First-principles data

melt-quenched amorphous (HfO2)0.529(TiO2)0.413(La2O3)0.058 by r2SCAN meta-GGA (remark: a learned potential made the glass) -> total dielectric constant (electronic + ionic) 24.5
melt-quenched amorphous (Ta2O5)0.56(Nb2O5)0.3(Bi2O3)0.14 by r2SCAN meta-GGA (remark: a learned potential made the glass) -> total dielectric constant (electronic + ionic) 20.1
melt-quenched amorphous (Ta2O5)0.68(La2O3)0.32 by r2SCAN meta-GGA (remark: a learned potential made the glass) -> total dielectric constant (electronic + ionic) 18.9
melt-quenched amorphous (La2O3)0.333(SiO2)0.373(PbO)0.293 by r2SCAN meta-GGA (remark: a learned potential made the glass) -> total dielectric constant (electronic + ionic) 17.9
melt-quenched amorphous (Ga2O3)0.639(ZnO)0.361 by r2SCAN meta-GGA (remark: a learned potential made the glass) -> total dielectric constant (electronic + ionic) 12.0
melt-quenched amorphous Si0.69Al0.31O1.532N0.209 by r2SCAN meta-GGA (remark: a learned potential made the glass) -> total dielectric constant (electronic + ionic) 5.36
melt-quenched amorphous La0.91Hf0.09O1.432N0.075 by r2SCAN meta-GGA (remark: a learned potential made the glass) -> total dielectric constant (electronic + ionic) 25.2
melt-quenched amorphous (Al2O3)0.538(TiO2)0.277(ZrO2)0.185 by r2SCAN meta-GGA (remark: a learned potential made the glass) -> total dielectric constant (electronic + ionic) 13.9
amorphous H50Si18N17B15 at 2.153 g/cm³ by r2SCAN meta-GGA (remark: a learned potential made the glass) -> total dielectric constant (electronic + ionic) 8.47
amorphous Si61B39 oxynitride with 30% N by r2SCAN meta-GGA (remark: a learned potential made the glass) -> total dielectric constant (electronic + ionic) 4.52
melt-quenched amorphous La0.8Hf0.2O0.734N0.577 by r2SCAN meta-GGA (remark: a learned potential made the glass) -> total dielectric constant (electronic + ionic) 27.6
melt-quenched amorphous Ge15Sb15Se70 (at.%) by r2SCAN meta-GGA (remark: a learned potential made the glass) -> total dielectric constant (electronic + ionic) 13.3
amorphous As13Se56Te31 by r2SCAN meta-GGA (remark: a learned potential made the glass) -> total dielectric constant (electronic + ionic) 19.5
melt-quenched amorphous (ZnO)0.5(SiO2)0.3(GeO2)0.2 by r2SCAN meta-GGA (remark: a learned potential made the glass) -> total dielectric constant (electronic + ionic) 8.98
amorphous Si52Y38Ca10 oxide by r2SCAN meta-GGA (remark: a learned potential made the glass) -> total dielectric constant (electronic + ionic) 10.2
melt-quenched amorphous (SiO2)0.649(B2O3)0.182(Li2O)0.169 by r2SCAN meta-GGA (remark: a learned potential made the glass) -> total dielectric constant (electronic + ionic) 4.84
amorphous Al70Si30 oxide by r2SCAN meta-GGA (remark: a learned potential made the glass) -> total dielectric constant (electronic + ionic) 9.24
melt-quenched amorphous Si0.49Y0.3Al0.21O1.313N0.288 by r2SCAN meta-GGA (remark: a learned potential made the glass) -> total dielectric constant (electronic + ionic) 10.2
melt-quenched amorphous (La2O3)0.378(TiO2)0.519(Nb2O5)0.104 by r2SCAN meta-GGA (remark: a learned potential made the glass) -> total dielectric constant (electronic + ionic) 24.2
melt-quenched amorphous Si0.93La0.07O0.108N1.238 by r2SCAN meta-GGA (remark: a learned potential made the glass) -> total dielectric constant (electronic + ionic) 9.62
amorphous N38Si32H30 at 2.261 g/cm³ by r2SCAN meta-GGA (remark: a learned potential made the glass) -> total dielectric constant (electronic + ionic) 6.05
amorphous Hf59Ti29Y12 oxide by r2SCAN meta-GGA (remark: a learned potential made the glass) -> total dielectric constant (electronic + ionic) 20.8
amorphous La90Hf10 oxynitride with 8% N by r2SCAN meta-GGA (remark: a learned potential made the glass) -> total dielectric constant (electronic + ionic) 25.7
melt-quenched amorphous (SiO2)0.75(Ta2O5)0.136(HfO2)0.057(ZrO2)0.057 by r2SCAN meta-GGA (remark: a learned potential made the glass) -> total dielectric constant (electronic + ionic) 6.52
melt-quenched amorphous As5Sb41Se54 (at.%) by r2SCAN meta-GGA (remark: a learned potential made the glass) -> total dielectric constant (electronic + ionic) 29.5
melt-quenched amorphous (TiO2)0.8(ZrO2)0.2 by r2SCAN meta-GGA (remark: a learned potential made the glass) -> total dielectric constant (electronic + ionic) 30.6
amorphous Ta61Ti39 oxide by r2SCAN meta-GGA (remark: a learned potential made the glass) -> total dielectric constant (electronic + ionic) 22.0
melt-quenched amorphous (B2O3)0.512(MgO)0.425(Al2O3)0.063 by r2SCAN meta-GGA (remark: a learned potential made the glass) -> total dielectric constant (electronic + ionic) 6.23
melt-quenched amorphous (HfO2)0.601(La2O3)0.273(Al2O3)0.126 by r2SCAN meta-GGA (remark: a learned potential made the glass) -> total dielectric constant (electronic + ionic) 19.5
melt-quenched amorphous Si0.6Al0.4O1.518N0.188 by r2SCAN meta-GGA (remark: a learned potential made the glass) -> total dielectric constant (electronic + ionic) 5.58
amorphous Si62Zn22Al16 oxide by r2SCAN meta-GGA (remark: a learned potential made the glass) -> total dielectric constant (electronic + ionic) 5.64
amorphous Sb40Ge10Se50 by r2SCAN meta-GGA (remark: a learned potential made the glass) -> total dielectric constant (electronic + ionic) 22.3